Calculations on a Cl atom (bonded to Hf, and to Hf of the surface; accepting an H bond from O; one of 2 alike) of intact adsorbed HfCl4 on hydroxylated monoclinic HfO2(-111) surface (2.3 terminal OH/nm², 2.3 bridging OH/nm²) (coverage 0.76 per nm²) with r²SCAN on r²SCAN+rVV10 geometries (remark: partly dissociated, with a bond stretched by over 18%; at best metastable, as a reacted form is lower; a bond of the surface opens) yield an atoms-in-molecules (AIM) charge on Cl in the ground state of -0.70 e, a QTAIM charge of Cl in the presence of the core hole, including the hole's charge of 0.01 e, a Bader electron gain ΔN of the adsorbate in response to core ionization (overestimates the transferred charge) of 0.21 and a range (max − min) of Cl 2p3/2 shifts over like atoms in the initial-state approximation of 0.05 eV.

Calculations on the gas-phase dissociation InHMeCl → InMeCl + H with B2GP-PLYP-D3(BJ)//ωB97X-D3(BJ) (remark: not checked against measurements) yield a ΔE_diss(0 K) of 2.78 eV.

With optB88-vdW//rev-vdW-DF2, we obtain for the elementary step Co(CH3N(CH2)CH2CH2N(CH3)CH3)(ads) → Co(ads) + CH3N(CH2)CH2CH2N(CH3)CH3(ads) on the mixed Co/Si-terminated CoSi(100) surface (remark: this method puts whole depositions too far uphill) an energy of reaction with all species adsorbed separately of 0.75 eV.

Calculations on CH2CCHCC adsorbed on Al/Rh-terminated RhAl(110) with optB88-vdW//rev-vdW-DF2 (remark: the same calculation in rev-vdW-DF2 missed its lab check) yield a formation energy ΔEf with respect to gaseous CH4 and H2 of 7.05 eV.

Calculations on a B_C center in 4H-silicon carbide (4H polytype, quasi-cubic (k) C site, neutral, 1 unpaired electron, 1e20 defects/cm³) with r²SCAN + T-matrix and Boltzmann transport (remark: this method missed its lab check; leaves out scattering by the defect's spin or reorientation; rough, as its electronic state depends on the k-points; the force constants are rough) yield an average phonon-defect scattering rate at 2 THz due to force-constant changes only of 0.57 ns⁻¹, an average phonon-defect scattering rate at 3 THz due to force-constant changes only of 3.1 ns⁻¹, an average phonon-defect scattering rate at 4 THz due to force-constant changes only of 11 ns⁻¹, an average phonon-defect scattering rate at 6 THz due to force-constant changes only of 82 ns⁻¹, an average phonon-defect scattering rate at 8 THz due to force-constant changes only of 110 ns⁻¹ and an average phonon-defect scattering rate at 12 THz due to force-constant changes only of 72 ns⁻¹.

With ωB97X-D3(BJ), we obtain for gaseous SbCl2(OEt)⁺ (doublet, cation of: dichloro(ethoxo)antimony) (remark: the ion is at best metastable) a ZPE correction of 1.887 eV.

Calculations on the gas-phase reaction Co(vtms)(CO)2(NO) → Co(CO)2(NO) + SiMe3(vinyl) (vtms: vinyltrimethylsilane) with a collision-limit estimate on ωB97M(2)//PBE0-D3(BJ) (remark: not checked against measurements; the functionals disagree widely; far from the other functionals) yield an upper-limit estimate of log10(k∞ / s⁻¹) at T = 200 °C of -3.4, an upper-limit estimate of log10(k∞ / s⁻¹) at T = 300 °C of 0.8 and an upper-limit estimate of log10(k∞ / s⁻¹) at T = 400 °C of 3.7.

Calculations on wurtzite AlN with 8.33% La on the cation sublattice ((0001) film at -2% biaxial strain, one quasi-random Al44La4N48 cell, lowest unconstrained path found for polarization reversal in 48 formula units) with r²SCAN+rVV10 (remark: not checked against measurements) yield a switching barrier Eb of 55.6 meV per formula unit.

With transition-state theory on optB88-vdW//r²SCAN+rVV10, we obtain for the reaction AlEt3 → AlEt2* + Et* (AlEt3 = triethylaluminium) at a full inhibitor layer of aniline (bound by aniline → C6H6N* + ½ H2; 2.6 per nm²), less one molecule per cell, on clean (110) surface of molybdenum (1.54 nm² cell, gas at 10 Pa) (remark: not checked against measurements; an unconfirmed saddle; the product can fall back, so it assumes a further step that takes 1 s; with estimated vibrations) a log10 of the net rate per site in s⁻¹ at 150 °C, ignoring competing reactions of -1.7, a log10 of the net rate per site in s⁻¹ at 250 °C, ignoring competing reactions of -1.3 and a log10 of the net rate per site in s⁻¹ at 350 °C, ignoring competing reactions of -1.3.

Calculations on the reaction Rh(C2H4)2(acac)(g) + 9 O2(g) → Rh(s) + 9 CO2(g) + 11/2 H2(g) + 2 H2O(g) (acac: acetylacetonate) with rev-vdW-DF2 (remark: this method missed its lab check, putting depositions too far uphill) yield a reaction energy from total electronic energies of -35.90 eV, a ΔrG at 200 °C, pi = 1 bar for every gas of -40.28 eV, a ΔrG at 300 °C, pi = 1 bar for every gas of -41.03 eV and a ΔrG at 400 °C, pi = 1 bar for every gas of -41.79 eV.

With r²SCAN molecular dynamics, we obtain for the recoil ejection of SiCl from the surface of Si(100)(2×1) with H–Si–Si–H dimers after replacement of H by Cl to a coverage of 5.1 × 10¹⁴ atoms/cm² (kick along the outward normal to the group SiCl as a whole, which has 3 Si-Si bonds to the surface and whose Si lies 1.93 Å below the highest atom, 1.18 nm² cell at 0 K, one trajectory after a recoil of 9.554 eV) an E_kin,⊥(SiCl) at t = 9.71 fs of 8.58 eV, an E_kin,⊥(SiCl) at t = 20.17 fs of 6.46 eV, an E_kin,⊥(SiCl) at t = 33.78 fs of 3.98 eV, an E_kin,⊥(SiCl) at t = 49.14 fs of 2.61 eV, an E_kin,⊥(SiCl) at t = 68.94 fs of 1.78 eV and an E_kin,⊥(SiCl) at t = 93.14 fs of 1.12 eV.

Calculations on the reaction Si-O + NH3 → Si-NH2 + H-O of one molecule with one Si-O bond in FSG (SiOF) with 7 at.% F (modeled as Si36F8O68) (at one 1.62 Å bond picked as typical, with the attacked Si bonded to 4 O, and the leaving O to 2 Si at an angle of 142° to the bond, with the molecule beside it, before it reacts) with r²SCAN+rVV10 (remark: the glass is a bond-switching model; other bonds change too) yield an atoms-in-molecules (AIM) charge on the Si undergoing attack of 3.28 e, an atoms-in-molecules (AIM) net charge of the leaving oxygen of -1.63 e, a Bader charge of the molecule-derived N of -1.29 e and a transferred-H Bader charge of 0.44 e.

With rev-vdW-DF2, we obtain for SiH3N(CH3)2 on Si-terminated tetragonal MoSi2(112) with 16.9 preadsorbed Si atoms/nm² (1.24 nm² cell) (remark: the surface itself rearranges; the layer has a lower arrangement that the search missed) a net QTAIM charge on the adsorbate of -0.03 e, a ΔΦ (after minus before adsorption) of -1.31 eV and a highest harmonic wavenumber of the adsorbate of 3019 cm^-1.

With ωB97M(2)//PBE0-D3(BJ), we obtain for the gas-phase reaction Ti(OMe)4 → TiH(OMe)3 + HCHO (remark: not checked against measurements; the saddle lies below the separated products) a ΔH^‡(298 K), single step of 226.2 kJ mol⁻¹.

Calculations on the reaction Ru(chd)(CO)3 → Ru(chd)(CO)2* + CO* (Ru(chd)(CO)3 = tricarbonyl(1,3-cyclohexadiene)ruthenium) on bare Cu(111) (0.88 nm² cell) with rev-vdW-DF2//r²SCAN+rVV10 (remark: r2SCAN+rVV10 missed its lab check on barriers) yield a saddle-point energy relative to the isolated reactants of -0.43 eV.

Calculations on a pair of neutral Sc and Os atoms in vacuum (lowest electronic state found, relative to the separate atoms) with scalar-relativistic r²SCAN (remark: not checked against measurements) yield an interaction energy ΔE_int at 0.7 Å of 653.6 eV, an interaction energy ΔE_int at 0.8 Å of 375.6 eV and an interaction energy ΔE_int at 0.9 Å of 219.2 eV.

With r²SCAN ΔSCF, we obtain for the metal atom (of those within 4 Å) whose 1s level changes most at an O vacancy (charge +2) in amorphous In-Zn oxide (In:Zn = 2:1) (remark: not checked against measurements; a learned potential made the glass; without the cell's charged background, about 0.2 eV higher per unit of positive charge; some sites include a lasting rearrangement of the glass) a site-averaged In 3d CLS (5 In sites, site BE minus mean In BE in the defect-free film) of 0.34 eV, a lowest In 3d binding energy shift among 5 In sites with respect to the In average in the defect-free film of 0.15 eV and an In 3d core-level binding energy shift relative to the In average in the defect-free film (maximum over 5 sites where the atom is In) of 0.41 eV.

With r²SCAN, we obtain for a P_Si center in beta-silicon nitride (charge -1, atom: N with 2 Si at 1.62 Å, 1.8 Å from the defect) a QTAIM atomic charge of N in the ground state of -2.21 e and a change in N Bader charge relative to the perfect crystal of 0.10 e.

With DD-RSH-CAM, we obtain for Cr on Te's site in α-TeO2 (P41212) (remark: less sure for a partly filled d or f shell; a charge may not be stable; the host's gap may be too wide; this method missed its lab check) an E(1+/2+) - E_VBM of 0.22 eV, an E_CBM - E(1+/2+) of 4.71 eV, an E(0/1+) - E_VBM of 0.43 eV and a donor ionization energy (0/1+) of 4.50 eV.

Calculations on Cu migration by the vacancy mechanism in TaSi2 (P6222) (on Ta's site, paired with a vacancy of Ta) with PBEsol on r²SCAN geometries (remark: not checked against measurements; an upper bound; activation energies built on it missed their lab check) yield a 3D migration barrier of 5.37 eV and a highest saddle-point energy for solute jumps, relative to the most stable solute–vacancy pair of 1.79 eV.

Calculations on cubic NaCl-structured Al0.83Sc0.17N with anion-site O (12.5% of anion sites) compensated by cation-site vacancies (4.17% of cation sites) (stress-free, one quasi-random Al38Sc8N42O6 cell) with GGA-PBEsol (remark: the same calculation in r2SCAN+rVV10 missed its lab check) yield an energy relative to the wurtzite phase of 106.4 meV per formula unit.

Calculations on an O atom (bonded to 2 Ga and 1 Zn; 2.97 Å from the defect) at interstitial H (charge +1; as a hydroxyl; nearest metals Ga at 2.5 Å, Ga at 2.5 Å, Zn at 2.6 Å, Zn at 2.9 Å and Ga at 3.1 Å) in amorphous oxide of Ga and Zn in the atomic ratio 5:1 with LAK on r²SCAN geometries (remark: such values missed their lab check; a learned potential made the glass) yield a ¹⁷O quadrupolar coupling constant C_Q of 4.26 MHz.

With PBE0-D3(BJ)//ωB97X-D3(BJ), we obtain for gaseous MgF(NH2) (name: amidofluoromagnesium) (remark: not checked against measurements) a first vertical ionization energy of 9.17 eV, an adiabatic ionization potential of 8.89 eV, a vertical electron affinity (VEA) of 0.21 eV, an adiabatic electron affinity of 0.54 eV and a VDE of the anion of 1.13 eV.

Calculations on an O atom (bonded to 4 In; 3.62 Å from the defect) at an O vacancy holding one H (charge +1; as H on metal; the missing O was bonded to 1 In and 2 Zn; nearest metals Zn at 1.5 Å, Zn at 1.6 Å, In at 2.5 Å, Ga at 2.9 Å and Zn at 3.4 Å) in InGaZnO4 (amorphous, low density, 5.53 g/cm³) with HSE06 on r²SCAN geometries (remark: such values missed their lab check; a learned potential made the glass) yield a ¹⁷O quadrupolar coupling constant C_Q of 3.28 MHz.